Simulation summary

ScTe₄(210) in #124 by r2SCAN+rVV10 => surface energy 0.37 J/m2
Be₃MoN₄(111) in #215 by r2SCAN => surface energy 1.64 J/m2
Ga5Al7O16 in R3m, (11-20) surface by r2SCAN => surface energy 1.55 J/m2
Rb₂WO₃(TeO₃) in #198, (110)-oriented surface by r2SCAN => surface energy 0.30 J/m2
NiAlGe(331) in #216, non-spin-polarized by r2SCAN => surface energy 1.54 J/m2
Mn₂GeSi(110) in #4 by r2SCAN => surface energy 1.29 J/m2
BaSrAuP in F-43m, (111) surface by r2SCAN+rVV10 => surface energy 0.70 J/m2
Mn2Co4AlSi in R-3m, (01-18) surface by r2SCAN => surface energy 2.43 J/m2
LiMg2GeP3 in Cc, (010) surface by r2SCAN => surface energy 0.62 J/m2
CdIn₃SnP₅(501) in #20 by r2SCAN+rVV10 => surface energy 0.86 J/m2
Be₇SiN₆(111) in #21 by r2SCAN (remark: may be polar) => surface energy 1.89 J/m2
CuNi₃O₆(100) in #65 by r2SCAN => surface energy 1.48 J/m2
SrCuB₃As(001) in #139 by r2SCAN => surface energy 1.00 J/m2
AgAlTe₂(211) in #122 by r2SCAN+rVV10 => surface energy 0.54 J/m2
FeNi₂(001) in #141 by r2SCAN => surface energy 2.44 J/m2
Bi2GeO5 in Cmc21, (310) surface by r2SCAN => surface energy 0.72 J/m2